PBEsol predicts that Sc2PbS4 in Pnma (remark: doubtful) has a directionally averaged hole effective mass (harmonic mean) of 0.639 m0.

PBE predicts that Li₂NbO₆Ta in R3 (+2.4% biaxial strain in the (0001) plane) (remark: doubtful) has a directionally averaged hole effective mass (harmonic mean) of 2.117 m0.